Compound & Case & Method & Remark & ΔE(upright or heaped − flat-lying) [eV] \\
\hline
4-atom Re cluster on the bare GaN(10-10) surface & unreacted with the surface & rev-vdW-DF2 & the same calculation in r2SCAN+rVV10 missed its lab check & 0.36 \\